Calculated properties

With PBE, we obtain for the niobium aluminum nitride Nb4AlN5 in C2/m, #12 a density of states within about 0.2 eV of the Fermi level of 0.343 states/eV per atom. With PBE, we obtain for RuFe2BC in Pnnm, #58 a volume of 9.2 Å³/atom. With PBE+D3(BJ), we obtain for LiCH3O3 in Pna2_1, #33 ((001) in-plane biaxial strain of -0.5%) an energy relative to the unstrained cell of 0.056 meV/atom and a mean in-plane stress, positive in tension of -0.164 GPa. With PET-OMAD-S (machine-learned potential), we obtain for HfZrCN in Cm, #8 (ε_[100] = -1.6%, uniaxial) a volume of 11.9 Å³/atom. With GFN1-xTB (tight binding), we obtain for 2H-WSe2 a lowest optical phonon at the zone centre (negative if imaginary) of 23.75 cm⁻¹. With PBEsol, we obtain for Cs4HgP2 in R-3m a volume of 43.1 Å³/atom. Calculations on ordered Ta0.5Nb0.5W in F-43m, #216 with PBEsol yield a density of 16.19 g/cm³, a mean distance to the nearest neighbour of 2.775 Å, a lattice constant a of 6.408 Å and a mean distance from the Nb site to its 8 nearest neighbours of 2.775 Å. With PBE0@PBE, we obtain for an isolated sheet of ordered W0.5Mo0.5S2 an ionization energy of 6.42 eV. With PBE+D3(BJ), we obtain for VSe2 in P-3m1 (remark: not the ground state) an elastic constant C12 of 12.35 GPa, an elastic constant C13 of 15.24 GPa, an elastic constant C33 of 47.81 GPa, an elastic constant C44 of 23.99 GPa, a largest spin moment on one atom of 0.472 μB and a Poisson's ratio (Hill average) of 0.163. Calculations on Mg3ZnSSe3 in R3m with revTPSS (remark: doubtful: it includes the strain energy of another functional's geometry) yield an energy of formation of -1.17 eV/atom. With PBE, we obtain for the hafnium zirconium titanium oxide HfZr2TiO8 in Amm2, #38 a volume of 11.2 Å³/atom. With MACE-MPA-0 (machine-learned potential), we obtain for Zr4HfCN4 in R3m a volume of 12.3 Å³/atom. With PET-OMAD-S (machine-learned potential), we obtain for the lead vanadium nitride Pb3VN3 in Cmcm, #63 a lowest optical phonon at the zone centre (negative if imaginary) of -129.4 cm⁻¹. With PBE, we obtain for Mo3ReS5Se3 in P3m1, #156 ((0001) in-plane biaxial strain of +1.6%) a calculated band gap of 0.00 eV. Calculations on CrMoN2 in R-3m with SevenNet-0 (machine-learned potential) (remark: not the ground state) yield an energy of formation of -0.44 eV/atom. Calculations on L10 CoPt in P4/mmm, #123 with PET-OMat-S (machine-learned potential) (remark: without LO-TO splitting) yield a top optical phonon of 206 cm-1. Calculations on ordered Hf0.8Zr0.2N in Immm, #71 ((001) in-plane biaxial strain of +0.5%) with r2SCAN yield a density of states within about 0.2 eV of the Fermi level of 0.281 states/eV per atom, an energy relative to the unstrained cell of 0.857 meV/atom and a mean in-plane stress, positive in tension of 2.609 GPa. Calculations on WO3 in P-421m (+0.5% uniaxial strain along [110]) with PBEsol yield an energy relative to the unstrained cell of 0.180 meV/atom and a uniaxial stress, positive in tension of 0.847 GPa. With PET-OMat-S (machine-learned potential), we obtain for the cobalt nickel silicide Co2NiSi6 in I4/mmm, #139 ((001) in-plane biaxial strain of +1.2%) (remark: without LO-TO splitting) a top optical phonon of 391 cm-1. With PET-OMAD-S (machine-learned potential), we obtain for L12 NbCo3 in Pm-3m, #221 ((001) in-plane biaxial strain of -2%) a lowest optical phonon at the zone centre (negative if imaginary) of 187.0 cm⁻¹. Calculations on collinsite (Ca2MgH4P2O10) ((001) in-plane biaxial strain of +2%) with PBE0@PBE yield a calculated band gap of 8.11 eV. With PBE, we obtain for the gold gallium telluride AuGaTe2 in Cmmm, #65 (P4/mmm atomic arrangement with 67% mixed pairs) a density of 8.700 g/cm³ and a mean distance to the nearest neighbour of 2.904 Å. Calculations on Cd3SnS2Se2 in P3m1 with RPBE (remark: doubtful) yield a hole mass (harmonic mean over directions) of 1.504 m_e. With PBE+D3(BJ), we obtain for SnSiO4 in Pmmm (at 10 GPa) a hole mass (harmonic mean over directions) of 1.670 m_e. Calculations on AlOCl in Pmmn, #59 (ε_[100] = +1%, uniaxial) with MACE-MPA-0+D3(BJ) (machine-learned potential) (remark: without LO-TO splitting) yield a top optical phonon of 778 cm-1. With vdW-DF-cx, we obtain for La3Si2N3O4 in Immm, #71 ((001) in-plane biaxial strain of +2.25%) a volume of 12.0 Å³/atom. Calculations on the scandium gallium aluminum nitride ScGaAl2N4 in P3m1, #156 with PET-OMat-S (machine-learned potential) (remark: without LO-TO splitting) yield a top optical phonon of 750 cm-1. With revTPSS, we obtain for CoCu in P63/mmc (+1.5% biaxial strain in the (0001) plane, other dimensions held) a calculated band gap of 0.00 eV. Calculations on RbVO2F2 in Pnma with PBE+U yield a net moment of 0.00 μB/atom. Calculations on GeSi2O6 in C222, #21 with PBE yield a longest distance from O to its first shell of neighbours of 1.759 Å. With PBEsol, we obtain for LiMgHBr2 in P2/m, #10 a calculated band gap of 3.58 eV. Calculations on the sodium niobium bismuth oxide Na2NbBiO6 in R3, #146 with HSE06@PBE yield a calculated band gap of 2.90 eV.